Rb₂SrCdP₂ (space group P4̄m2, no. 115)
functional: PET-OMAD-S (machine-learned potential)
bulk modulus: 25 GPa